First-principles data

At the r2SCAN+SOC level, a neutral Pd vacancy (8-fold site) in Pd2Te3 in R-3 (40-atom cell) shows an average DOS within approximately ±0.4 eV of the Fermi level of 0.502 states/eV per atom.
According to r²SCAN, Ga replacing Si in Ni2 Sc2 Si1 in Immm (25% Ga) has an average DOS within approximately ±0.4 eV of the Fermi level of 0.691 states/eV per atom.
According to HSE03, a neutral Au-site vacancy in Au1 La5 Ru2 in Fmmm (32-atom cell) has an average DOS within approximately ±0.4 eV of the Fermi level of 0.795 states/eV per atom.
According to HSE06, Cu1 Sn1 Ti2 in P4/mmm has an average DOS within approximately ±0.4 eV of the Fermi level of 0.703 states/eV per atom.
According to HSE06, In replacing Ge (next to 3 Ge, 2 Ni, 2 Pd and 2 Zr) in Ge4 Ni1 Pd1 Zr2 in Pm (1 in 16) has an average DOS within approximately ±0.4 eV of the Fermi level of 0.259 states/eV per atom.
At the PBEsol level, Hf substituting for In in InGaB2P4 in Amm2 (1 in 4) shows an average DOS within approximately ±0.4 eV of the Fermi level of 0.152 states/eV per atom.
At the PBEsol level, TiMo in Pmmn shows an average DOS within approximately ±0.4 eV of the Fermi level of 1.179 states/eV per atom.
At the r²SCAN level, a neutral Cr interstitial in TaCr3S8 in R-3m (24-atom cell) shows an average DOS within approximately ±0.4 eV of the Fermi level of 0.261 states/eV per atom, an electron spin polarization in an energy window around EF of 78.56 %, a total magnetic moment per cell of 20.01 μB and a largest on-site spin moment of 2.885 μB.
At the r²SCAN level, Zr4Ag3Pd5Sn4 in P-43m shows an average DOS within approximately ±0.4 eV of the Fermi level of 0.320 states/eV per atom.
At the HSE06 level, Cu3 La2 Pd1 in Fmmm shows an average DOS within approximately ±0.4 eV of the Fermi level of 0.502 states/eV per atom.
At the SOGGA level, a neutral H interstitial in Pd9Cu2Zn in P4/mmm (48-atom cell) shows an average DOS within approximately ±0.4 eV of the Fermi level of 0.915 states/eV per atom.
According to PBEsol, Co4 Cu2 Pd1 Pt1 in P4/mmm has an average DOS within approximately ±0.4 eV of the Fermi level of 1.209 states/eV per atom, an electron spin polarization in an energy window around EF of -69.60 % and a largest on-site spin moment of 1.738 μB.
At the OFR2 level, Hf replacing Y in Pd1 Y1 Zn4 in F-43m (1 in 4) (remark: doubtful: the cells may differ in a second way, such as a distortion that only some of them made, so their differences needn't come from the stated change) shows an average DOS within approximately ±0.4 eV of the Fermi level of 0.556 states/eV per atom.
At the PBEsol level, Au substituting for Pt in Pt2Ni3 in R-3m (7.14% Au) shows an average DOS within approximately ±0.4 eV of the Fermi level of 1.441 states/eV per atom, an electron spin polarization in an energy window around EF of -56.72 %, a total magnetic moment per cell of 18.11 μB and a largest on-site spin moment of 0.778 μB.
According to r2SCAN+SOC, Zn substituting for Ga in LaCu2GaGe in I4mm (1 in 5) has an average DOS within approximately ±0.4 eV of the Fermi level of 0.385 states/eV per atom.
At the r²SCAN level, W2Mo13 in P-1 shows an average DOS within approximately ±0.4 eV of the Fermi level of 0.568 states/eV per atom.
According to r²SCAN, Zr replacing Ta in Mo5 Ta4 in I4/mmm (1 in 12) has an average DOS within approximately ±0.4 eV of the Fermi level of 0.679 states/eV per atom.
According to TM, Zn replacing Mg in Mg2 Pd1 Sc1 in Cmcm (1 in 12) has an average DOS within approximately ±0.4 eV of the Fermi level of 0.623 states/eV per atom.
According to r²SCAN, Cl substituting for F (2-fold site) in CaAg5F8 in I-4 (1 in 16) has an average DOS within approximately ±0.4 eV of the Fermi level of 0.411 states/eV per atom.
At the HSE06 level, Na3HgF6 in R3 (remark: doubtful: the average over energy may be far from the value at the Fermi level itself, and can even change the other way) shows an average DOS within approximately ±0.4 eV of the Fermi level of 0.534 states/eV per atom.
According to r²SCAN, a neutral Nb vacancy (next to 7 Mn, 6 Nb and 1 Ru) in Nb6Mn5Ru in Immm (24-atom cell) (remark: doubtful: the average over energy may be far from the value at the Fermi level itself, and can even change the other way) has an average DOS within approximately ±0.4 eV of the Fermi level of 0.650 states/eV per atom.
At the r2SCAN+rVV10 level, Ti replacing Fe in Fe1 Sn2 in I4/mcm (1 in 8) (remark: not the ground state) shows an average DOS within approximately ±0.4 eV of the Fermi level of 0.527 states/eV per atom, an electron spin polarization in an energy window around EF of -19.06 %, a total magnetic moment per cell of 14.32 μB and a largest on-site spin moment of 2.579 μB.
According to r²SCAN, P replacing N (site 2 of 2) in C3 N4 Nb7 in P-6m2 (25% P) has an average DOS within approximately ±0.4 eV of the Fermi level of 0.477 states/eV per atom.
At the MS0 level, S replacing N (next to 2 Fe) in Ca2 Fe1 N2 in C2/m (1 in 12) (remark: not the ground state; doubtful: the cells may be in different spin or electronic states, so their differences needn't come from the stated change) shows an average DOS within approximately ±0.4 eV of the Fermi level of 0.143 states/eV per atom, an electron spin polarization in an energy window around EF of 18.54 %, a total magnetic moment per cell of 16.93 μB and a largest on-site spin moment of 2.460 μB.
At the r2SCAN+D3(BJ) level, a neutral Cu interstitial in F3 V1 in Pm-3m (32-atom cell) shows an average DOS within approximately ±0.4 eV of the Fermi level of 0.582 states/eV per atom, an electron spin polarization in an energy window around EF of 98.92 %, a total magnetic moment per cell of 17 μB and a largest on-site spin moment of 1.738 μB.
At the HSEsol+SOC level, Te substituting for Se (next to 1 Ti and 2 W) in W2TiMoSe8 in Pmm2 (1 in 16) (remark: doubtful: the average over energy may be far from the value at the Fermi level itself, and can even change the other way) shows an average DOS within approximately ±0.4 eV of the Fermi level of 0.204 states/eV per atom.
According to r²SCAN, Au1 Cu2 Zn1 in Pmmm has an average DOS within approximately ±0.4 eV of the Fermi level of 0.274 states/eV per atom.
At the r2SCAN+SOC level, a neutral Y-on-Ir antisite defect in Ir3 V1 Y2 in R-3m (24-atom cell) shows an average DOS within approximately ±0.4 eV of the Fermi level of 0.599 states/eV per atom.
According to rVV10, a neutral Se-site vacancy (site 1 of 4) in Mo2 Nb1 Se8 V1 in P-6m2 (36-atom cell) has an average DOS within approximately ±0.4 eV of the Fermi level of 0.421 states/eV per atom, an electron spin polarization in an energy window around EF of -10.68 %, a total magnetic moment per cell of 2.82 μB and a largest on-site spin moment of 0.942 μB.
According to PBEsol, La6 N6 Ni4 P1 Sb3 in Amm2 has an average DOS within approximately ±0.4 eV of the Fermi level of 0.319 states/eV per atom and a La3Ni2N3P2–La3Ni2N3Sb2 mixing energy (I4/mmm endmembers as reference) of 4.193 meV atom⁻¹.
According to HSEsol, a neutral N-site vacancy (next to 3 Hf and 3 Y) in Hf1 N3 Y2 in P-3m1 (24-atom cell) has an average DOS within approximately ±0.4 eV of the Fermi level of 0.193 states/eV per atom.
At the PBEsol level, a neutral Hf-site vacancy (next to 3 Co, 1 Ni and 6 Si) in Co2 Hf3 Ni1 Si3 in P3m1 (36-atom cell) shows an average DOS within approximately ±0.4 eV of the Fermi level of 0.620 states/eV per atom, an electron spin polarization in an energy window around EF of -0.20 %, a total magnetic moment per cell of 1.387 μB and a largest on-site spin moment of 0.394 μB.